Simulation summary

ordered In$_{0.5}$Al$_{0.5}$Cl$_{3}$ in C2, No. 5, +1% uniaxial strain along [100] by HSE06+BSE => lowest direct exciton binding energy 1.293 eV, photon energy of the first optically allowed exciton resonance 4.266 eV, strong-absorption onset (α = 10 μm⁻¹) 4.217 eV, reflectance at 589 nm 10.07 %, n(589 nm) 1.930